Calculated properties

amorphous In-Ga-Zn oxide (In:Ga:Zn = 1:3:2), H atom (neighbours Ga at 1.56 Å (which has 4 O); nearest O at 2.57 and 2.69 Å; H at 2.27 Å) at an O vacancy holding two H (charge 0; as two H on metals; the missing O was bonded to 2 Ga and 1 Zn; nearest metals Ga at 1.9 Å, Ga at 2.0 Å, Zn at 2.2 Å, Ga at 3.1 Å and Ga at 3.2 Å) by HSE06 on r2SCAN geometries (remark: such values missed their lab check, which had only other elements; a learned potential made the glass) => C_Q (e²qQ/h) of ²H 0.076 MHz, quadrupolar asymmetry 0.15
bare W(110) surface, reaction thiophene → C4H3S* + H* (by C-H scission), 1.13 nm² cell by r2SCAN+rVV10 (remark: not checked against measurements) => energy of the adsorbed products relative to the separated reactants -3.32 eV
reaction 2 Ru(acac)2(CO)2(g) + 9 SiH2Cl2(g) → Ru2Si3(s) + 6 SiCl2(g) + 6 C2H2(g) + 12 CO(g) + 14 H2(g) + 6 HCl(g), acac: acetylacetonate by rev-vdW-DF2 (remark: this method missed its lab check, putting depositions too far uphill) => electronic energy of reaction 40.74 eV, Gibbs free energy change at 200 °C for gaseous reactants and products each at 1 bar 14.54 eV, Gibbs free energy change at 300 °C for gaseous reactants and products each at 1 bar 9.86 eV, Gibbs free energy change at 400 °C for gaseous reactants and products each at 1 bar 5.17 eV
Ge–O bond cleavage by aqueous Cl⁻ in Ge(OH)3-OSiH3 (a cluster model of SiGe oxide), 3 further explicit waters, etchant at 1 mol/L, associative path by ωB97M-V/C-PCM//B3LYP-D4 (remark: this method missed its lab check) => ΔG of the reactant complex vs. separated reactants (25 °C) 5.9 kJ/mol, ΔG_TS1 relative to the sum of the isolated reactants (Ge–Cl bond making, T = 25 °C) 28.9 kJ/mol, G_rel of the intermediate (adduct, 25 °C, separated reactants as reference) 28.5 kJ/mol, relative free energy of TS2 at 25 °C (Ge-O cleavage, separated reactants taken as zero) 85.2 kJ/mol, ΔGPC relative to isolated reactants (T = 25 °C) 36.0 kJ/mol
gaseous VH4, name: vanadium tetrahydride by ωB97M-V without VV10//ωB97X-D3(BJ) => net dipole moment 0.00 D
an O vacancy in amorphous In-Ga-Zn oxide (In:Ga:Zn = 4:1:1), 174-atom sample no. 4, Fermi level at the conduction band minimum, against ½O2 by HSE06 (relaxed in HSE06) (remark: a learned potential made the glass; not checked against measurements; corrected for the glass's own relaxation) => E_f + Em (lowest formation energy, long-range migration barrier), q = +2 2.60 eV
the reaction CH2CHCH* → C2H2* + CH2* on Si-terminated CoSi2(111) by rev-vdW-DF2 (remark: this method missed its lab check) => activation energy (Ea) relative to the adsorbed reactant state 0.96 eV
methyl-functionalized amorphous SiO2 (model of SiOCH) with 2.8 Si-CH3/nm² and 1.4 OH/nm², reaction O-H* + Hf(NMe2)4 → O-Hf(NMe2)3* + HNMe2 (Hf(NMe2)4 = tetrakis(dimethylamido)hafnium) at a full inhibitor layer of bis(dimethylamino)dimethylsilane (bound by SiMe2(NMe2)2 + H* → SiC4H12N* + C2H7N; 0.7 per nm²), 1.45 nm² cell, gas at 10 Pa by transition-state theory on rev-vdW-DF2//r2SCAN+rVV10 (remark: not checked against measurements; from a constrained structure, not a true saddle; one patch of a glass that a learned potential made; the slab may have a lower form; the top may be a constrained point on the way into the layer; with estimated vibrations) => kB T² d ln k/dT for the reaction from the adsorbed state at 250 °C 0.52 eV, log10 of the surface reaction rate constant relative to the adsorbed state, k in s⁻¹, T = 250 °C 4.9, log10 of the rate constant of the reverse reaction in s⁻¹ at 250 °C 0.2, log10 of the fraction of impinging molecules that react at 250 °C -8.3
interstitial H near the a-Al2O3/a-InGaZn4O7 interface, 0.8 Å into the amorphous Al2O3 from interface 1, bonded to 1 O at charge +1, bonded to 1 Ga at charge -1 by HSE06 (remark: one site in one model; shallow levels aren't counted) => q for E_VBM ≤ EF ≤ E_CBM in a-InGaZn4O7 1 e
L12 NbZn3 by RPBE//rev-vdW-DF2 (remark: not checked against measurements) => ΔfH at T = 298 K within the harmonic approximation -0.145 eV/atom
Si(110) with a monolayer of H (one on each outermost Si atom), etch step (*Si)(*SiH)2SiH + H2(g) → (*SiH)2SiH2 + *SiH (H2 breaking the Si-Si back bond), 1.25 nm² cell by r2SCAN+rVV10 => zero-point energy correction to the barrier relative to the adsorbed reactant 0.03 eV, transition-state ZPVE relative to that of the separated reactants 0.06 eV, zero-point contribution to the adsorption energy of the reactant 0.03 eV, zero-point energy correction to the reaction energy relative to the separated reactants 0.14 eV
Cu (fcc) sigma-7 (321)[-111] symmetric tilt grain boundary with Zn solute, one solute atom per 0.96 nm² by r2SCAN (remark: this method missed its lab check) => E_seg at the most favorable segregation site, relative to a substitutional site in bulk Cu (negative if bound) -0.13 eV
gaseous Ru(C4H6)(CO)3, C4H6: butadiene by PBE0-D3(BJ) => shortest Ru-C distance, centre to ligand 1.912 Å, longest ruthenium-carbon distance from centre to ligand 2.201 Å, intrinsic atomic orbital charge on the central Ru 0.65 e, net Bader charge on the Ru center 0.78 e
Si- and Ce-codoped o-HfO2 (Pca2₁), Si at 6.25% and Ce at 6.25% of the cation sublattice, stress-free, one quasi-random Hf28Si2Ce2O64 cell, single domain, axis 1 the long one and 3 along the polarization as counted from fluorite by PBEsol (remark: not checked against measurements) => 33 component of the piezoelectric strain tensor d -3.7 pm/V, 31 component of the piezoelectric strain tensor d -4.0 pm/V, 32 component of the piezoelectric strain tensor d -3.3 pm/V, 15 component of the piezoelectric strain tensor d -4.8 pm/V, 24 component of the piezoelectric strain tensor d 10.6 pm/V, thin-film piezoelectric coefficient d33,f along c, substrate-clamped -5.88 pm/V
Zn single atom on defective free-standing 1H-WS2 monolayer with one missing W atom, where it lands by r2SCAN+rVV10 (remark: this method missed its lab check) => distance of the atom from the monolayer mid-plane 0.00 Å
melt-quenched amorphous InGaZnO4 (quench rate 3 K/ps), In atom (bonded to 5 O; 3.37 Å from the defect) at an O vacancy (charge +2; the missing O was bonded to 1 In, 1 Ga and 1 Zn; nearest metals Ga at 2.2 Å, In at 2.3 Å, Zn at 2.3 Å, Zn at 2.7 Å and Zn at 3.2 Å) by r2SCAN (remark: not checked against measurements; a learned potential made the glass; without the cell's charged background, about 0.2 eV higher per unit of positive charge; with the core hole its sign may differ) => initial-state In 1s binding energy relative to the average for indium in the defect-free film -0.01 eV, In 1s binding energy shift without final-state effects, relative to the same atom in the absence of the defect 0.00 eV
dissociation of adsorbed SiCl3OH into adsorbed SiCl3 and adsorbed OH on the Ru/Si-terminated (110) surface of CsCl-type RuSi by RPBE//rev-vdW-DF2 (remark: DFT didn't follow the whole path) => apparent activation barrier, referenced to the gas-phase reactant 1.43 eV
gas-phase reaction [InMe2(OtBu)]2 → 2 InMe2(OtBu) by ωB97M(2)//PBE0-D3(BJ) (remark: not checked against measurements) => ΔH_diss(298 K) 222.2 kJ/mol
the reaction CHNH* → CH* + NH* on Si-terminated NbSi2(10-12) by optB88-vdW//rev-vdW-DF2 (remark: the same calculation in rev-vdW-DF2 missed its lab check) => activation energy (Ea) relative to the adsorbed reactant state 0.60 eV
zinc-blende SiGe, Zn_{i} center, an ordered alloy, charge 0, atom: Ge with 4 Si at 2.39 to 2.46 Å and 1 Zn at 2.82 Å, 2.8 Å from the defect by PBEsol ΔSCF on r2SCAN geometries (remark: such values missed their lab check; one k-point can split like atoms by about 0.3 eV) => Ge 2p core-level shift (CLS) referenced to the ideal bulk crystal 0.06 eV
decomposition of surface-bound PF2O to surface-bound PFO and fluorine adatom on Rh(111) by harmonic transition-state theory on optB88-vdW//rev-vdW-DF2 (remark: the same calculation in rev-vdW-DF2 missed its lab check on barriers) => log10 of the forward rate constant in s⁻¹ at 200 °C 0.2, log10 of the forward rate constant in s⁻¹ at 300 °C 2.4, log10 of the forward rate constant in s⁻¹ at 400 °C 3.9, log10 kb (s⁻¹ per site, unit coverages) at 300 °C 7.0
unsupported 6-cation-layer (001) slab cleaved from ferroelectric o-Hf0.5Zr0.5O2 (Pca21), polar axis c, Hf and Zr in alternate planes, 1×2 cell, with 2 × (OH⁻ added on the positive face and H⁺ added on the negative face), doped with 1 Ge for Hf per 53 Å² cell, dopants in the outermost cation layer at the polarization's negative face by one-shot HSE06 on r2SCAN+rVV10 orbitals and geometries (remark: not checked against measurements; includes a lasting rearrangement of the host) => E_sol (from rutile GeO2, releasing m-HfO2) -0.878 eV per Ge
unsupported 6-cation-layer Hf0.5Zr0.5O2 (100) slab cleaved from the monoclinic P21/c phase, Hf and Zr in alternate planes, with 2 HCl taken up on each face per 27 Å² cell by r2SCAN on r2SCAN+rVV10 geometries (remark: not checked against measurements; sensitive to the arrangement of H) => absolute vacuum-level difference between the two surfaces 0.00 eV
neutral Br atom interacting with a neutral Xe atom in vacuum, lowest electronic state found, relative to the separate atoms by scalar-relativistic Hartree-Fock (remark: not checked against measurements) => interaction potential at an internuclear distance of 0.7 Å 955.9 eV, interaction potential at an internuclear distance of 0.8 Å 585.1 eV, interaction potential at an internuclear distance of 0.9 Å 370.8 eV, interaction potential at an internuclear distance of 1 Å 245.9 eV, interaction potential at an internuclear distance of 1.1 Å 168.7 eV, interaction potential at an internuclear distance of 1.2 Å 117.7 eV